{"compound": "aluminum nitride (AlN)", "system": "Al-site Y (Y_{Al}), charge +1, spin 1/2, about Cs symmetry, nucleus: Al with 4 N at 1.85 to 1.91 Å, 1.91 Å from the atom with the most spin, mean of 2 alike", "method": "r2SCAN on HSE06 geometries", "²⁷Al quadrupolar coupling constant [MHz]": 6.86, "net unpaired spin inside the atomic Voronoi polyhedron [electrons]": -0.006}
{"compound": "α-alumina", "space_group": "R-3c, No. 167", "system": "Al-site Ge adjacent to Al-site Y (Ge_{Al}–Y_{Al}), charge 0, spin 1/2, about C3 symmetry, nucleus: Al with 6 O at 1.84 to 1.99 Å, 3.49 Å from the atom with the most spin, mean of 3 alike", "method": "PBEsol on HSE06 geometries", "remark": "this charge is never the stable one", "²⁷Al quadrupolar coupling constant [MHz]": -3.19, "net unpaired spin inside the atomic Voronoi polyhedron [electrons]": 0.003}